Calculated properties

When the MoSi<sub>2</sub>(110) surface step MoOCl(a) → MoO(a) + Cl(a) (tetragonal phase, Mo/Si-terminated) is calculated with harmonic transition-state theory on RPBE//rev-vdW-DF2, the log10(k<sub>1</sub>/s⁻¹), forward step, T = 200 °C is -5.8, the log10(k<sub>1</sub>/s⁻¹), forward step, T = 300 °C is -2.6, the log10(k<sub>1</sub>/s⁻¹), forward step, T = 400 °C is -0.3 and the lg(k<sub>rev</sub>/s⁻¹) at 300 °C, site-normalised, unit coverages is 7.7. We ran HSE on a silicon–tungsten defect pair (SiHf–WHf) in ordered Hf<sub>0.5</sub>Zr<sub>0.5</sub>O<sub>2</sub> in Pc (polar orthorhombic phase, Hf and Zr in alternate (001) planes, charge 0, spin 1, about C1 symmetry, nucleus: O with 1 W at 2.06 Å, 1 Hf at 2.10 Å and 1 Zr at 2.14 Å, 2.06 Å from the atom with the most spin) and found that its smallest-magnitude principal value of the ¹⁷O hyperfine tensor is -0.41 MHz, its ¹⁷O HFC principal value A<sub>ii</sub> (second largest in magnitude) is 1.00 MHz, its largest-magnitude principal value of the ¹⁷O hyperfine tensor is 6.90 MHz and its core correction A<sub>1c</sub> to the ¹⁷O Fermi-contact hyperfine coupling is 1.69 MHz. When the gas-phase silylation Ir(acac)3 + SiH4 → Ir(SiH3)(acac)2 + Hacac (Hacac: acetylacetone (enol), acac: acetylacetonate) is calculated with ωB97X-D3(BJ), the Δ<sub>r</sub>S(298 K, 1 bar) is 67.0 J/(mol K) and the change in zero-point energy on reaction is 7.5 kJ mol⁻¹. We ran optB88-vdW on rev-vdW-DF2 geometries on an ordered monolayer of the aminosilane C8H21NSi (O-H* + R-SiMe2(NMe2) → O-SiMe2R* + HNMe2, R = butyl) on hydroxylated wurtzite ZnO(0001), with 5.6 bridging OH per nm² (grafting density 2.22 molecules/nm², 2 per simulation cell) (remark: not checked against measurements; the polar slab has an unscreened field) and found that its reaction energy per molecule relative to the uncoated surface and gas-phase molecules (negative = favorable) is -1.32 eV.